DFT results

PBEsol+D3(BJ)-ATM gives chalcopyrite-type BeSiP₂ a bulk elastic modulus of 103 GPa.